{"formula": "Zr₅Ti₂N₇", "sg": "I4/mmm", "xc": "GGA-PBEsol", "elastic stiffness c33 [GPa]": 578.9, "elastic stiffness c44 [GPa]": 132.4, "ν_H": 0.241}
{"formula": "Y₆In₃O₂", "sg": "I4/mmm", "xc": "GGA-PBEsol", "elastic stiffness c33 [GPa]": 107.5, "elastic stiffness c44 [GPa]": 23.78, "ν_H": 0.305, "polycrystalline P-wave velocity [km/s]": 4.450, "S-wave velocity of the polycrystalline material [km/s]": 2.356, "Θ_D (elastic) [K]": 272.6}
{"formula": "RbK₂OCl", "sg": "P4/mbm", "xc": "r2SCAN meta-GGA", "elastic stiffness c33 [GPa]": 51.31, "elastic stiffness c44 [GPa]": 10.15, "ν_H": 0.270, "polycrystalline P-wave velocity [km/s]": 3.799, "S-wave velocity of the polycrystalline material [km/s]": 2.133, "Θ_D (elastic) [K]": 233.0}
{"formula": "La₃Pd₂Ag", "sg": "R3̄c", "xc": "GGA-PBEsol", "elastic stiffness c33 [GPa]": 93.05, "elastic stiffness c44 [GPa]": 16.93, "ν_H": 0.404, "polycrystalline P-wave velocity [km/s]": 3.250, "S-wave velocity of the polycrystalline material [km/s]": 1.307, "Θ_D (elastic) [K]": 146.2}
{"formula": "LaYCu2O4", "sg": "P-3m1", "xc": "GGA-PBEsol", "elastic stiffness c33 [GPa]": 240.6, "elastic stiffness c44 [GPa]": 11.37, "ν_H": 0.387}
{"formula": "ordered SrSe₀.₇₅Te₀.₂₅", "sg": "I4/mmm", "xc": "GGA-PBEsol", "elastic stiffness c33 [GPa]": 102.4, "elastic stiffness c44 [GPa]": 19.22, "maximum zone-centre vibrational frequency of the computational cell [cm^-1]": 168.0, "ν_H": 0.240, "polycrystalline P-wave velocity [km/s]": 4.078, "S-wave velocity of the polycrystalline material [km/s]": 2.384}
{"formula": "RhZn₂Ga", "sg": "P6₃/mmc", "xc": "GGA-PBEsol", "elastic stiffness c33 [GPa]": 179.9, "elastic stiffness c44 [GPa]": 35.35, "ν_H": 0.351, "polycrystalline P-wave velocity [km/s]": 4.765, "S-wave velocity of the polycrystalline material [km/s]": 2.285, "Θ_D (elastic) [K]": 310.7}
{"formula": "Pd2Ni2AgIn5", "sg": "P3m1", "xc": "GGA-PBEsol", "elastic stiffness c33 [GPa]": 209.3, "elastic stiffness c44 [GPa]": 38.50, "ν_H": 0.340, "polycrystalline P-wave velocity [km/s]": 4.224, "S-wave velocity of the polycrystalline material [km/s]": 2.081, "Θ_D (elastic) [K]": 264.5}